First-principles data

rev-vdW-DF2 predicts that the step Al(CH3)3I* + Cu* -> Al(CH3)2I* + Cu(CH3)* over Al/Cu-terminated η2-CuAl(001), axes b < c < a (remark: this method missed its lab check; the barrier may be too low, as DFT didn't follow the whole path) has an activation barrier with respect to the separately adsorbed reactants of 0.43 eV.
optB88-vdW//rev-vdW-DF2 predicts that the reaction Ir(EtCp)(cod)* + O* → Ir(EtCp)* + cyclo[CH(O)CH2CH2CHCHCH2CH2CH]* on Ir(211) (cod: 1,5-cyclooctadiene) (remark: the same calculation in rev-vdW-DF2 missed its lab check; an adsorbate's ring lies on the surface, and has nearly left its metal; the barrier may be far too high, as the path may not begin at the reactant's lowest pose; only an estimate, as no saddle converged) has an activation barrier with respect to the separately adsorbed reactants of 2.60 eV.
RPBE//rev-vdW-DF2 predicts that the reaction Mo(CH2CHCH2)Cp(CO)2* + H* → MoCp(CO)2* + CH3CHCH2* on Mo(110) precovered with 4.6 H per nm² (periodic surface cell of 1.75 square nanometres) (remark: a bond is so stretched that an adsorbate may be little more than its pieces; an adsorbed state may be short-lived; a lower path, on which other bonds change too, may exist; the barrier may be too low, as DFT didn't follow the whole path; DFT didn't follow the whole path) has an activation barrier with respect to the separately adsorbed reactants of 1.04 eV.
RPBE//rev-vdW-DF2 predicts that the reaction Ti(CH3)2Cp2* + H* → Ti(CH3)2(Cp)* + CpH* on Si/Ti-terminated Ti5Si3(0001) (remark: the program warned about an electronic state; a much lower path may exist; only an estimate, as no saddle converged) has an activation barrier with respect to the separately adsorbed reactants of 2.33 eV.
RPBE//rev-vdW-DF2 gives the reaction Al(CH3)2ClF* + RuF4* → Ru(CH3)F4* + Al(CH3)ClF* on Al/Ru-terminated RuAl(110) (remark: an adsorbate has partly split; only an estimate, as no saddle converged; further bonds break past the saddle) an activation barrier with respect to the separately adsorbed reactants of 0.84 eV.
RPBE//rev-vdW-DF2 gives the reaction Rh(MeCp)(chd)* + O* → Rh(cyclo[C(CH2)CHCHCHCH])(chd)* + OH* on Rh(100) (chd: 1,3-cyclohexadiene) (remark: an adsorbed state has a lower form, perhaps behind a barrier) an activation barrier with respect to the separately adsorbed reactants of 0.79 eV.
r²SCAN+rVV10//rev-vdW-DF2 gives the ALD surface step RuCl2(CO)3* + Zn* → RuCl(CO)3* + ZnCl* on Ru(0001) with 15.7 nm⁻² of preadsorbed Zn (periodic surface cell of 1.59 square nanometres) (remark: the same calculation in rev-vdW-DF2 missed its lab check on clean surfaces' barriers; it may split as it lands) an activation barrier with respect to the separately adsorbed reactants of 0.02 eV.
RPBE//rev-vdW-DF2 gives the surface reaction Al(CH3)2ClI* + ZrI3* → Zr(CH3)I3* + Al(CH3)ClI* on an Al-terminated (110) slab of D0_23 ZrAl3 (remark: the barrier may be too low, as DFT didn't follow the whole path) an activation barrier with respect to the separately adsorbed reactants of 1.32 eV.
r²SCAN+rVV10//rev-vdW-DF2 predicts that the reaction Si3H8* + Cl* → SiH3SiH2SiH2* + HCl* on Si-terminated tetragonal WSi2(112) precovered with 8.0 Cl per nm² (1.24 nm² cell) (remark: the same calculation in rev-vdW-DF2 missed its lab check on clean surfaces' barriers; the surface itself rearranges; the layer rearranges into a lower form than its reference; the layer has a lower arrangement that the search missed; the barrier may be too high, as the path starts above the reactants' lowest state; the layer rearranges into a higher form than its reference, and a lower one may exist; may include a further rebuilding of the surface) has an activation barrier with respect to the separately adsorbed reactants of 1.99 eV and a reverse Ea relative to isolated adsorbed products of 0.91 eV.
optB88-vdW//rev-vdW-DF2 predicts that the reaction Ni(tmeda)Cl* + AlH(CH3)2Cl* → Ni(tmeda)(CH3)Cl* + AlH(CH3)Cl* on Al-terminated NiAl(100) (tmeda: tetramethylethylenediamine) (remark: the same calculation in rev-vdW-DF2 missed its lab check; a bond is so stretched that an adsorbate may be little more than its pieces; only an estimate, as no saddle converged) has an activation barrier with respect to the separately adsorbed reactants of 0.88 eV.
rev-vdW-DF2 predicts that c-[C(CHO)CHCHCHCH]* + O* → c-[C(CO)CHCHCHCH]* + OH* on Pt(111) (remark: this method missed its lab check) has an activation barrier with respect to the separately adsorbed reactants of 1.30 eV.
optB88-vdW//rev-vdW-DF2 gives the reaction CoCl2* + Si* → CoCl* + SiCl* on Si-terminated CoSi2(111) precovered with 16.1 Si per nm² (periodic surface cell of 1.12 square nanometres) (remark: the same calculation in rev-vdW-DF2 missed its lab check on clean surfaces' barriers; it may split as it lands; the barrier may be too low, as DFT didn't follow the whole path; DFT didn't follow the whole path) an activation barrier with respect to the separately adsorbed reactants of 0.26 eV.